Simulation summary

Compound & Symmetry & System & Theory & Remark & Result \\
\hline
Co2NiSi6 & P-3m1 & Fe substituting for Co, 25% Fe & GGA-PBE & - & lattice constant a 3.796 Å; lattice constant c 9.349 Å; mean distance from the doped site to its 8 nearest neighbours 2.320 Å; change in volume per atom 0.273 % \\
Zn$_2$GaAl$_3$O$_8$ & P1 & - & GGA-PBEsol & - & lattice constant a 3.091 Å; lattice constant b 5.352 Å; lattice constant c 8.703 Å \\
Ga$_2$NP & R3m & - & GGA-PBE & - & lattice constant a 3.561 Å; lattice constant c 17.66 Å \\
Au2AgSn & P-6m2 & Bi substituting for Sn, 1 in 8 & LDA & doubtful & lattice constant a 4.169 Å; lattice constant c 5.500 Å \\